Simulation summary

With HISS, we obtain for the Cl_O defect in a-Ga-Zn-O (Ga/Zn = 1/5) (remark: a learned potential made the glass; not checked against measurements) a standard deviation over sites of the Fermi level, counted upwards from the conduction band minimum, at which the ion takes two electrons and parts into a neutral O vacancy and a distant ion (charge +1) of 0.35 eV. Calculations on F_O in amorphous In-Ga-Zn-O (In:Ga:Zn = 2:1:1) with DD-PBE0 (remark: a learned potential made the glass; not checked against measurements) yield a standard deviation over sites of the Fermi level, counted upwards from the conduction band minimum, at which the ion takes two electrons and parts into a neutral O vacancy and a distant ion (charge +1) of 0.11 eV.